Calculated properties

Q: What does RPBE//rev-vdW-DF2 give for HCl* dissociation to Cl* + H* on Cl-precovered (5.2 nm⁻²) Si-terminated TaSi2(10-12) (A = 1.53 nm²) (remark: any barrier to entering the layer is left out)?
A: The energy of the transition state relative to the gas-phase reactant is 0.41 eV.

Q: What does rev-vdW-DF2 give for a 3-atom In cluster on α-cristobalite SiO2(101) with 2.4 OSiMe3 and 2.4 OH per nm² (lowest form found, unreacted with the surface) (remark: the same calculation in r2SCAN+rVV10 missed its lab check; may include a change of the surface itself; an atom lies within the surface)?
A: The binding energy per atom against free atoms (positive if bound) is 1.16 eV.

Task: estimate the rev-vdW-DF2 result for Rh(100) with adsorbed CH2CHCC.
Answer: net Bader charge on the adsorbate -0.55 e, work function change on adsorption (one adsorbate per 1.16 nm²) -0.37 eV and highest harmonic wavenumber of the adsorbate 3030 cm-1

Task: estimate the HSE06 on r2SCAN+rVV10 geometries result for an α-In2Se3-type monolayer of AlInTe3 (Te-Al-Te-In-Te from the bottom) (the polar form is the one with its fourfold metal below, uniform polarization reversal at fixed lattice) (remark: not checked against measurements; not at this method's own saddle).
Answer: switching barrier (from the polar form) 102.14 meV per 5-atom cell

Task: estimate the HSE06 on r2SCAN+rVV10 geometries result for antipolar o-ZrO2 (Pbca) with 3.12% of cation sites occupied by Al and 3.12% by V (stress-free, Zr30AlVO64 SQS supercell, one configuration) (remark: not checked against measurements).
Answer: highest filled level relative to the polar Pca21 phase's (aligned at the anions) -0.10 eV and lowest empty level relative to the polar Pca21 phase's (aligned at the anions) -0.14 eV

Q: What does rev-vdW-DF2//r2SCAN+rVV10 give for the reaction Sc* + 3 CF3COOH(g) → Sc vacancy holding 3 H + Sc(CF3COO)3(g) at a top Sc atom (originally bonded to 5 O) on clean bixbyite Sc2O3(111) (cell area 1.67 nm²) (remark: r2SCAN+rVV10 missed its lab check on which materials etch)?
A: The overall reaction energy per atom removed is -0.46 eV.

Q: What does r2SCAN-D4/SMD//B3LYP-D4 give for Si-O bond breaking by acid hydrolysis (H3O⁺, aqueous) in the Si(OH)2F-OSi(OH)3 cluster model of SiO2 (explicit solvation by 2 further H2O, 1 mol dm⁻³ etchant, by an associative mechanism) (remark: this method missed its lab check; the change with temperature is unreliable; probably too high, as the hydronium must stay beside the bond)?
A: The log10 of the Eyring rate per bond in s⁻¹ (80 °C, 1 mol/L of etchant) is -0.3 and the log10 of the Eyring rate per bond in s⁻¹ (160 °C, 1 mol/L of etchant) is 0.2.

Task: estimate the r2SCAN molecular dynamics result for one impact of a neutral 50 eV Ar atom on (100)-oriented Si slab with a 2×1 reconstruction and every dimer atom singly terminated by F (normal incidence, aimed 0.1 Å from the highest Si atom, on a line passing 0.59 Å from an F 1.5 Å above the top and 0.10 Å from an Si at the top, slab at 0 K, depths below the host's highest atom, negative above it) (remark: one trajectory, not a mean).
Answer: kinetic energy of the projectile (at 0.8 fs) 50.01 eV, kinetic energy of the projectile (at 5 fs) 49.87 eV, kinetic energy of the projectile (at 9.2 fs) 48.10 eV, kinetic energy of the projectile (at 13.6 fs) 37.07 eV, kinetic energy of the projectile (at 16.7 fs) 25.59 eV and kinetic energy of the projectile (at 19.1 fs) 19.87 eV

Q: What does DFT-HSE06 give for a vacancy on the O sublattice adjacent to Ge-site Al in quartz-type GeO2 (minimum-energy configuration at every charge state) (remark: the supercell may bias an open shell's anisotropy; not checked against measurements)?
A: The transition level above the valence band top at a hydrostatic volume change of -1.5% (+1/0) is 3.402 eV, the transition level above the valence band top at a hydrostatic volume change of +1.5% (+1/0) is 3.292 eV, the transition level above the valence band top at -2% biaxial strain in the (001) plane (+1/0) is 3.512 eV, the transition level above the valence band top at -1% strain under uniaxial stress along [100] in the most favourable orientation (+1/0) is 3.417 eV and the transition level above the valence band top at +1% strain under uniaxial stress along [100] in the most favourable orientation (+1/0) is 3.371 eV.

Q: What does PBEsol on r2SCAN geometries give for Nb-site Sn in NbB2 in P6/mmm, #191 (remark: not checked against measurements)?
A: The solution energy (against bulk Sn and bulk Nb) is 6.83 eV.

Task: estimate the DFT-HSE06 result for Al on Hf's site next to Al on Hf's site in HfO2 in Pca21 (charge -1, spin 1/2, about C1 symmetry, nucleus: O with 1 Al at 2.03 Å, 2 Hf at 2.05 to 2.16 Å and 1 O at 2.23 Å, 2.23 Å from the atom with the most spin) (remark: this charge is never the stable one; the electron may be partly the host's own).
Answer: principal ¹⁷O hyperfine value (smallest in size) -22.8 MHz, principal ¹⁷O hyperfine value (middle in size) -23.7 MHz, principal ¹⁷O hyperfine value (largest in size) -141 MHz and core-polarization part of the isotropic ¹⁷O hyperfine coupling 33.1 MHz

Q: What does r2SCAN+rVV10 give for GeH4 adsorbed on bare β-Si3N4(0001) (coverage 0.67 per nm², intact) (remark: the surface is metastable, as it has a lower form; at best metastable, as a reacted form is lower in r2SCAN+rVV10)?
A: The net Bader charge on the adsorbate is 0.01 e and the vacuum level shift on adsorption is -0.51 eV.

Task: estimate the RPBE//rev-vdW-DF2 result for the reaction cyclo[CH2CH2CH2CH2CH]* → cyclo[CH2CH2CH2CHCH]* + H* on Mo/N-terminated β-Mo2N(001) (remark: not checked against measurements).
Answer: reaction energy (each species adsorbed separately) -0.10 eV

Task: estimate the ωB97M-V//ωB97X-D3(BJ) result for the vapor-phase oxidative addition (OA) step Rh(CH2CHCH2)(CO)2 + CH4 → RhH(CH2CHCH2)(CH3)(CO)2.
Answer: Eckart tunneling factor at the highest transition state (100 °C) 1.7, Eckart tunneling factor at the highest transition state (200 °C) 1.4, Eckart tunneling factor at the highest transition state (300 °C) 1.3 and Eckart tunneling factor at the highest transition state (400 °C) 1.2

Task: estimate the LAK on r2SCAN geometries result for an In atom (bonded to 6 O; 3.60 Å from the defect) at an O vacancy (charge +2; the missing O was bonded to 1 In and 2 Ga; nearest metals Ga at 2.1 Å, In at 2.3 Å, Ga at 3.1 Å, Ga at 3.5 Å and In at 3.6 Å) in amorphous In-Ga oxide (In:Ga = 1:5) (remark: such values missed their lab check, which had only other elements; a learned potential made the glass).
Answer: quadrupole coupling C_Q of ¹¹⁵In 242 MHz

Task: estimate the LAK ΔSCF on r2SCAN geometries result for a Ga atom (neighbours O at 1.87, 1.90, 1.93 and 2.06 Å; H at 1.75 Å; nearest metal In at 3.17 Å; 1.75 Å from the defect) at an O vacancy holding two H (charge +2; as one H on metal and a hydroxyl; the missing O was bonded to 1 In and 2 Ga; nearest metals Ga at 1.8 Å, Ga at 2.0 Å, In at 2.6 Å, In at 3.3 Å and In at 3.3 Å) in amorphous indium gallium oxide with an atomic In:Ga ratio of 2:1 (remark: not checked against measurements; a learned potential made the glass; includes a lasting rearrangement of the glass; without the cell's charged background, about 0.2 eV higher per unit of positive charge).
Answer: core-level Ga 2p binding-energy shift (relative to its element's mean in the defect-free film) 0.01 eV

Task: estimate the DFT-r2SCAN result for an O atom (bonded to 1 In and 3 Zn at 2.02 to 2.26 Å) in amorphous indium gallium zinc oxide with an atomic ratio of In:Ga:Zn = 2:1:3 (defect-free quenched configuration #5) (remark: such values missed their lab check; a learned potential made the glass).
Answer: quadrupole coupling C_Q of ¹⁷O 2.54 MHz and field-gradient asymmetry η 0.79

Task: estimate the PBE0-D3(BJ) on r2SCAN+rVV10 geometries result for the reaction In-O + HBr → In-Br + H-O of one molecule with one In-O bond in vitreous InGaZnO4 (minimum over the sampled bonds of this type) (remark: the same calculation in r2SCAN+rVV10 missed its lab check on reaction energies; a learned potential made the glass; the search is unsure in glasses with a metal; includes a lasting rearrangement of the glass).
Answer: reaction energy (from the free gas and the empty glass, negative if favourable) -0.50 eV

Q: What does r2SCAN+rVV10//rev-vdW-DF2 give for AlI3(ads) → AlI2(ads) + I(ads) over I-precovered (4.9 per nm²) Al/Rh-terminated RhAl(110) (A = 1.01 nm²) (remark: the same calculation in rev-vdW-DF2 missed its lab check on clean surfaces' barriers; the barrier may be too high, as the path starts above the reactants' lowest state; any barrier to entering the layer is left out; no saddle, and the path may rise further)?
A: The energy of the proposed path's top relative to the gas-phase reactant is -0.32 eV.

Q: What does RPBE ΔSCF on r2SCAN+rVV10 geometries give for a C atom (bonded to 3 H and N) of intact adsorbed HNEtMe on Ir(111)-(2×2) with 0.25 ML of O in fcc sites (adsorbed at an areal density of 0.98/nm²) (remark: not checked against measurements)?
A: The core-level C 1s binding-energy shift (relative to C bonded to 3 H and N in gaseous HNEtMe, after adding the adsorbate-free surface's work function) is -0.54 eV.

Q: What does LAK on r2SCAN geometries give for a Zn atom (bonded to 4 O; 3.62 Å from the defect) at an O vacancy (charge +2; the missing O was bonded to 4 Zn; nearest metals Zn at 1.7 Å, Zn at 2.4 Å, Zn at 2.7 Å, Zn at 2.9 Å and In at 3.1 Å) in amorphous indium zinc oxide with an atomic In:Zn ratio of 1:5 (remark: such values missed their lab check; a learned potential made the glass; includes a lasting rearrangement of the glass)?
A: The quadrupole coupling C_Q of ⁶⁷Zn is 23.1 MHz.

Task: estimate the DFT-r2SCAN result for an O atom (bonded to 3 Ga; 3.01 Å from the defect) at interstitial H (charge -1; as a hydroxyl; nearest metals Zn at 2.6 Å, Ga at 2.6 Å, Zn at 2.7 Å, Zn at 2.8 Å and Ga at 2.9 Å) in amorphous gallium zinc oxide with an atomic Ga:Zn ratio of 1:1 (remark: such values missed their lab check; a learned potential made the glass; metals trap two of the electrons).
Answer: quadrupole coupling C_Q of ¹⁷O 5.45 MHz and field-gradient asymmetry η 0.73

Task: estimate the DFT-PBEsol result for the band of the bend of CH bonded to two C and three Mo (mixed with the bend of CH bonded to two C and two Mo; bend of CH bonded to two C, Mo and Pt; the highest in wavenumber of 4 such; 4 modes per cell) at the reacting site after the step Pt(MeCp)Me3 → Pt(MeCp)Me2* + Me* on bare Mo(110) (1.1 nm² cell) (remark: not checked against measurements; other bonds also changed, which the equation doesn't show; the product may have lower forms).
Answer: infrared intensity (per cell, field normal to the surface) 0.2 km/mol

Task: estimate the RPBE at r2SCAN's lattice result for a C-on-Si antisite defect adjacent to Si-site Al in 3C-SiC in F-43m, #216 (3C polytype, charge state -1, point group Cs).
Answer: mean distance from C to 4 C neighbours (for the defect's C) 1.665 Å

Task: estimate the DFT-HSE06 result for O-site N adjacent to O-site N in bixbyite In2O3 (charge +2, spin 1, about C2 symmetry, nucleus: O with 4 In at 2.13 to 2.25 Å, 3.5 Å from the atom with the most spin, mean of 2 alike).
Answer: isotropic ¹⁷O hyperfine coupling a -2.38 MHz, axial ¹⁷O hyperfine coupling b (A∥ = a + 2b) -0.96 MHz, quadrupole coupling eQVzz/h of ¹⁷O 1.78 MHz, field-gradient asymmetry η 0.37, net spin on the atom (in its Voronoi cell) 0.011 electrons and net s spin on the atom (in its PAW sphere) 0.001 electrons

Q: What does DFT-r2SCAN give for mercury-doped GaSb (F-43m) with a dopant concentration of 5.5×10²⁰ atoms/cm³ (3.12% of the gallium replaced) (r2SCAN+rVV10-optimized lattice of the undoped material, ordered uncharged dopants)?
A: The mean linear lattice strain if the cell were freed is 0.151 % and the linear lattice strain per dopant density is 2.76 Å³.

Q: What does r2SCAN+rVV10 with HSE06 band edges give for an interstitial Pd atom in Al4Sb3As in P-43m, #215 (chemically ordered alloy) (remark: a lower state may be missing; spin-orbit coupling matters here, and is left out; less sure for a partly filled d or f shell)?
A: The transition level above valence band (+1/0) is 0.24 eV and the transition level below conduction band (+1/0) is 1.19 eV.

Q: What does r2SCAN+rVV10 give for a gain peak (mostly the umbrella of CH3 bonded to Al) in the infrared difference spectrum (after less before, reacting groups only, field normal to the surface, 20 cm-1 line width) of the step O-SiMe3* + AlMe3 → O-AlMe2* + SiMe4 (earlier: SiMe3(NMe2) binds at O-H and loses NMe2 as HNMe2) on hydroxylated alpha-Al2O3 (0001) carrying 15.3 × 10¹⁴ bridging OH/cm² (simulation cell of 1.4 nm²) (remark: such values missed their lab check in r2SCAN+rVV10; the product may have lower forms)?
A: The harmonic wavenumber is 1221 cm-1.

Task: estimate the DFT-r2SCAN result for an extra Ge atom in amorphous TaB2 (relaxed from the largest voids, mean over sites) (remark: not checked against measurements; a learned potential made the glass).
Answer: solution energy (against bulk Ge) 1.95 eV

Q: What does HSE06 on r2SCAN geometries give for S dopant at an C lattice site, 1/2⟨110⟩{001} Lomer edge dislocation, in C in Fd-3m, #227 (Burgers vector 1/2⟨110⟩, line along ⟨110⟩, glide plane (001), core structure: 5/7 ring, one defect per 10.1 Å of line) (remark: the same calculation in r2SCAN missed its lab check in Si; the crystal between the cell's cores is strongly sheared)?
A: The binding energy to the dislocation (positive if they attract, Fermi level 0.03 eV above the valence band) is 3.25 eV and the binding energy to the dislocation (positive if they attract, Fermi level 4.49 eV above the valence band) is 7.50 eV.

Task: estimate the r2SCAN ΔSCF on r2SCAN+rVV10 geometries result for a Cl atom (in Cl5W; bonded to W; Cl-W 2.31 Å) of reacted WCl6 (split into Cl5W (on O and Zr) and Cl (on Zr)) on pristine (-111) facet of m-ZrO2 (adsorbed at an areal density of 0.75/nm²) (remark: not checked against measurements; other products may be lower; less sure, as electrons probably drifted into a level that the hole pulls down).
Answer: core-level Cl 2p3/2 binding-energy shift (relative to Cl bonded to W in gaseous WCl6) -1.47 eV and final-state (screening) part of the Cl 2p3/2 shift (relative to Cl bonded to W in gaseous WCl6) -1.02 eV

Q: What does PBEsol ΔSCF on r2SCAN geometries give for an interstitial H atom adjacent to Hf-site Sr in HfZrO4 in Pc, #7 (polar orthorhombic phase, Hf and Zr in alternate (001) planes, charge -3, atom: Sr with 7 O at 2.34 to 2.51 Å and 1 H at 2.40 Å, part of the defect) (remark: such values missed their lab check, which had only other elements)?
A: The core-level Sr 3d binding-energy shift (relative to Sr on Hf's site at charge -2) is 0.09 eV.